Task: estimate the DFT (r2SCAN) result for a (1 1 0)-oriented RuCoNiAl surface (space group No. 216) (4.1 Å thick film).
Answer: density of states N(E) averaged over approximately EF ± 0.2 eV 0.861 states/eV per atom, DOS spin polarization near EF -41.47 % and largest local magnetic moment (spin contribution) 1.807 Bohr magnetons

Q: What does AM05 give for a (0001)-oriented dhcp La surface (space group No. 194) (6.1 Å thick film)?
A: The density of states N(E) averaged over approximately EF ± 0.2 eV is 1.443 states/eV per atom.